Task: estimate the r2SCAN+rVV10 result for LiInCl4 [P2/c].
Answer: volume 22.2 Å³ per atom

Q: What does r2SCAN+rVV10 give for TlMgCl3 [P63/mmc] (remark: without LO-TO splitting)?
A: The highest zone-center phonon frequency is 369 cm⁻¹.

Task: estimate the r2SCAN result for CsHfF5 [Pnma] (remark: without LO-TO splitting).
Answer: highest zone-center phonon frequency 641 cm⁻¹

Task: estimate the HSE06 result for HeCa2Si [Fm-3m].
Answer: net magnetic moment 0.00 μB per atom

Q: What does optB86b-vdW give for Sn2Sb2Po5 [P-3m1]?
A: The density is 8.17 g/cm³, the energy above competing phases is 19 meV/atom and the states at Fermi level is 0.01 per eV per atom.

Q: What does r2SCAN give for ScNbNi2P16 [P312]?
A: The share of sunlight that a flat surface absorbs is 46 %, the plasmonic quality −ε1/ε2 at 633 nm is 0.00, the reflectance at 633 nm is 46 %, the transmittance of daylight through a film 10 nm thick is 28 %, the contrast of the reflectance between polarisations at 633 nm is 2 points and the ratio of the second-greatest to the greatest of the three principal plasma energies is 0.64.

Task: estimate the r2SCAN result for PtGaAl [P4/nmm].
Answer: share of sunlight that a flat surface absorbs 21 %, plasmonic quality −ε1/ε2 at 633 nm 2.87, reflectance at 633 nm 86 %, transmittance of daylight through a film 10 nm thick 50 %, contrast of the reflectance between polarisations at 633 nm 2 points and mean ε2 of the transitions between bands from 800 to 2500 nm 30.8

Q: What does PBEsol give for B1 ScSe?
A: The phonon-limited resistivity at 300 K along the best direction is 42.89 μΩ cm, the ratio of the highest to the lowest resistivity by direction is 1.00, the phonon-limited resistivity at 77 K by Ziman's formula is 8.44 μΩ cm, the rise of the phonon-limited resistivity with temperature at 300 K is 0.348 % per K, the Drude lifetime of the electrons at 300 K is 3.1 fs and the plasma energy in PBEsol is 6.11 eV.